When N on O's site next to Sc on Hf's site in monoclinic HfO2 (P21/c) (charge +1, spin 1/2, on the O site with 3 Hf at a mean 2.08 Å, about C1 symmetry, nucleus: Hf with 6 O at 2.05 to 2.24 Å and 1 N at 2.22 Å, 2.22 Å from the atom with the most spin) is calculated with HSE06, the Voronoi spin population of the atom is -0.004 electrons, the net p-electron spin within the atom's projector augmented-wave sphere is -0.001 electrons and the d-orbital spin population in the atom's PAW sphere is -0.006 electrons. We ran DD-PBE0 on HSE06 geometries on a Ca-on-Si substitution in 4H-silicon carbide (P6<sub>3</sub>mc) (4H polytype, charge -1, spin 1/2, on the quasi-cubic site of Si, about Cs symmetry, nucleus: Si with 4 C at 1.85 to 1.89 Å, 4.44 Å from the atom with the most spin, mean of 2 alike) and found that its Voronoi spin population of the atom is 0.010 electrons. When Bi on Si's site next to interstitial N in diamond cubic Si (Fd-3m) (charge +1, spin 1/2, about Cs symmetry, nucleus: Si with 4 Si at 2.34 to 2.36 Å, 3.73 Å from the atom with the most spin, mean of 2 alike) is calculated with PBEsol on HSE06 geometries (remark: sensitive to the k-mesh), the Voronoi spin population of the atom is 0.023 electrons.